{"formula": "Ge₂SbS₃", "sg": "No. 2", "case": "neutral V_Ge (3-fold site), 36-atom supercell", "xc": "r²SCAN+rVV10", "average DOS within approximately ±0.4 eV of the Fermi level [states/eV per atom]": 0.205}
{"formula": "NbRh", "sg": "No. 11", "case": "(010)-oriented surface, thickness t = 9.1 Å", "xc": "r2SCAN", "WF [eV]": 4.5}
{"formula": "Cs₂BaCd₂Te₄", "sg": "No. 12", "xc": "PBEsol", "lowest optical phonon frequency at Γ (imaginary shown as negative) [cm-1]": 30.54}
{"formula": "Co₃Pd₂", "sg": "No. 187", "xc": "EAM (force field)", "stiffness matrix element C44 [GPa]": 50.71, "ν_VRH": 0.356}
{"formula": "RuCd₂C₆N₆", "sg": "No. 162", "case": "As_N, sublattice concentration 1/18", "xc": "GW (G0W0@r²SCAN)", "calculated width of the largest electronic gap close to E_F [eV]": 3.761, "calculated ε(lowest unoccupied) − ε(highest occupied) [eV]": 3.761}
{"formula": "ThPtIn", "sg": "P-62m", "case": "(10-10) surface, 13.0 Å film", "xc": "PBEsol", "average DOS within approximately ±0.2 eV of the Fermi level [states/eV per atom]": 0.694}
{"formula": "YPdAs₂", "sg": "No. 129", "case": "(101)-oriented surface, thickness t = 11.1 Å", "xc": "HSE12s", "remark": "doubtful: it includes the strain energy of another functional's geometry", "specific surface energy [J m⁻²]": 0.9}
{"formula": "Rb2PoBr6", "sg": "Fm-3m", "case": "(111) surface, 6.2 Å film", "xc": "HSE06", "calculated band gap E_g [eV]": 3.6}
{"formula": "CaMg₆Y₂", "sg": "No. 191", "xc": "rVV10", "average DOS within approximately ±0.2 eV of the Fermi level [states/eV per atom]": 0.947}
{"formula": "Hf₄ZrSSe₉", "sg": "No. 156", "case": "neutral Hᵢ, 45-atom supercell, referenced to the pure elements", "xc": "rVV10", "E_f [eV]": 1.1}
{"formula": "CrTe₂I", "sg": "No. 12", "xc": "rVV10", "largest local magnetic moment (spin contribution) [Bohr magnetons]": 3.079}
{"formula": "LiCuAl₂Se₄", "sg": "No. 82", "case": "neutral Al_Cu, 64-atom supercell, referenced to the pure elements", "xc": "rev-vdW-DF2", "remark": "doubtful: it includes the strain energy of another functional's geometry", "E_f [eV]": 2.1}
{"formula": "NiCu₁₅", "sg": "No. 187", "case": "neutral V_Cu (site 2 of 5), 48-atom supercell", "xc": "HSE06", "average DOS within approximately ±0.4 eV of the Fermi level [states/eV per atom]": 0.250}
{"formula": "Co₄AgAl₅", "sg": "No. 123", "case": "(110)-oriented surface, thickness t = 6.0 Å", "xc": "HSE06", "remark": "doubtful: it includes the strain energy of another functional's geometry", "specific surface energy [J m⁻²]": 2.2}
{"formula": "Y₂Pt₂In₃", "sg": "No. 12", "case": "(100)-oriented surface, thickness t = 9.5 Å", "xc": "HSE06", "average DOS within approximately ±0.2 eV of the Fermi level [states/eV per atom]": 0.492}
{"formula": "Zr₂TiNb₂N₅", "sg": "No. 107", "case": "Se_N (next to 2 Nb and 4 Zr), sublattice concentration 1/25", "xc": "r2SCAN", "ΔE_sub [eV]": 5.2}